At the HSE06 level, the (11-20) surface of ZnSnN2 [P3m1] (6.8 Å film) shows an IP of 5.80 eV.